Computed values

Within AM05+SOC, orthorhombic Au2U [Cmmm] is found to have a computed band-gap energy of 0.00 eV.